First-principles data

Zn/Si co-substituted wurtzite Al0.67Sc0.33N with cation-site fractions of 4.17% Zn and 4.17% Si, no applied stress, one SQS realization with cell contents Al28Sc16Si2Zn2N48 by r2SCAN+rVV10 -> κ⊥ (static, perpendicular to c, fixed strain) 9.61, κ33 (static, fixed strain) 13.22
wurtzite GaN with Sc on 41.7% of the cation sites, with the dopants filling adjacent basal planes in turn, stress-free, Ga28Sc20N48 cell by DFT-HSE06 (remark: not checked against measurements) -> κ⊥ (static, perpendicular to c, fixed strain) 10.76, κ33 (static, fixed strain) 11.74
Zn/Ti co-substituted wurtzite AlN with cation-site fractions of 8.33% Zn and 8.33% Ti, (0001) film, biaxial strain ε = -3%, one quasi-random cation arrangement in an Al40Zn4Ti4N48 cell by r2SCAN+rVV10 (remark: not checked against measurements) -> κ⊥ (static, perpendicular to c, fixed strain) 8.36, κ33 (static, fixed strain) 10.41
wz-Ga0.75Sc0.25N with a cation-site Y concentration of 16.7%, no applied stress, one SQS realization with cell contents Ga28Sc12Y8N48 by DFT-PBEsol (remark: not checked against measurements) -> κ⊥ (static, perpendicular to c, fixed strain) 12.09, κ33 (static, fixed strain) 16.47
Ca/Zr co-substituted wurtzite AlN with cation-site fractions of 8.33% Ca and 8.33% Zr, (0001) film, biaxial strain ε = +2%, one quasi-random cation arrangement in an Al40Ca4Zr4N48 cell by DFT (LDA) (remark: not checked against measurements) -> κ⊥ (static, perpendicular to c, fixed strain) 9.69, κ33 (static, fixed strain) 12.69
wurtzite AlN with Mg on 16.7% of the cation sites and Ge on 16.7% of the cation sites, stress-free, one quasi-random Al32Mg8Ge8N48 cell by DFT-r2SCAN -> κ⊥ (static, perpendicular to c, fixed strain) 8.28, κ33 (static, fixed strain) 9.49
wz-AlN with a cation-site In concentration of 33.3%, (0001) film, biaxial strain ε = -1%, one quasi-random cation arrangement in an Al32In16N48 cell by DFT-r2SCAN (remark: not checked against measurements) -> κ⊥ (static, perpendicular to c, fixed strain) 8.93, κ33 (static, fixed strain) 10.29
wz-AlN with a cation-site Y concentration of 8.33%, (0001) film, biaxial strain ε = +3%, one quasi-random cation arrangement in an Al44Y4N48 cell by DFT-r2SCAN (remark: not checked against measurements) -> κ⊥ (static, perpendicular to c, fixed strain) 9.11, κ33 (static, fixed strain) 11.05
wz-AlN with a cation-site Lu concentration of 33.3%, (0001) film, biaxial strain ε = 0%, one quasi-random cation arrangement in an Al32Lu16N48 cell by DFT-r2SCAN (remark: not checked against measurements) -> κ⊥ (static, perpendicular to c, fixed strain) 9.31, κ33 (static, fixed strain) 12.15
wurtzite AlN with Mg on 6.25% of the cation sites and Mo on 2.08% of the cation sites, stress-free, one quasi-random Al44Mg3MoN48 cell by DFT-r2SCAN -> κ⊥ (static, perpendicular to c, fixed strain) 8.27, κ33 (static, fixed strain) 10.18
wurtzite-type Al0.75Sc0.25N containing Hf at 12.5% of cation sites and charge-balancing cation vacancies at 4.17% of cation sites, no applied stress, one SQS realization with cell contents Al28Sc12Hf6N48 by r2SCAN+rVV10 -> κ⊥ (static, perpendicular to c, fixed strain) 9.92, κ33 (static, fixed strain) 17.15
Mg/Nb co-substituted wurtzite GaN with cation-site fractions of 8.33% Mg and 4.17% Nb, no applied stress, one SQS realization with cell contents Ga42Mg4Nb2N48 by DFT-PBEsol (remark: not checked against measurements) -> κ⊥ (static, perpendicular to c, fixed strain) 10.61, κ33 (static, fixed strain) 11.93